rev-vdW-DF2//r2SCAN+rVV10 predicts that a neutral N atom on Si's site in clean Si(001)-2×1, strained by +3.0% in its plane (2.51 nm² cell) (remark: r2SCAN+rVV10 missed its lab check; a bare dimer is flat rather than buckled in some state; includes a rearrangement of the surface; on this stretched face a flat dimer may be lower) has an energy change on moving the atom from the ninth to the third layer, beneath a dimer row of -2.13 eV and an E_seg, 9th → 6th layer (negative if favorable) of -0.19 eV.
HSE06-D3(BJ)//r2SCAN+rVV10 gives a neutral Pb atom on Si's site in clean Si(001)-(2×1) with its surface layer replaced by P (2.36 nm² surface cell) (remark: r2SCAN+rVV10 missed its lab check; includes a rearrangement of the surface) an energy change on moving the atom from the ninth to the third layer, beneath a dimer row of 0.52 eV.
r2SCAN+rVV10 predicts that a neutral Te atom on Si's site in clean Si(001)-(2×1) with its surface layer replaced by Ge (2.36 nm² surface cell) (remark: this method missed its lab check; includes a rearrangement of the surface; may include the trapping of the dopant's carrier) has an energy change on moving the atom from the ninth to the third layer, beneath a dimer row of -0.99 eV and an energy change on moving the atom from the ninth to the fourth layer, beneath a dimer row of -1.16 eV.
HSE06-D3(BJ)//r2SCAN+rVV10 gives a neutral Te atom on Si's site in clean Si(001)-(2×1) with its surface layer replaced by As (2.36 nm² surface cell) (remark: r2SCAN+rVV10 missed its lab check; includes a rearrangement of the surface) an energy change on moving the atom from the ninth to the third layer, beneath a dimer row of -0.15 eV.